Simulation summary

## Ge4PbC3 (space group P3m1)
PBEsol results
E_form: 0.83 eV/atom

## Ti6Ga2As (space group P-62m, No. 189)
r²SCAN results
phonon resistivity ρph perpendicular to c at T = 300 K: 142.1 micro-ohm cm
phonon-limited resistivity along the c axis at 300 K: 20.72 micro-ohm cm
EPC constant λ: 0.393
electron mean free path at 300 K: 3.494 nm

## pyrite PtN2, +0.8% biaxial strain parallel to (001)
PBEsol results
lowest zone-center optical phonon frequency (negative if imaginary): 176.0 cm-1
average high-frequency dielectric constant: 19.18
long-wavelength index of refraction (isotropic average): 4.379

## HfNb3Sn2 (space group Amm2)
HSE06 results
lowest zone-center optical phonon frequency (negative if imaginary): 86.42 cm-1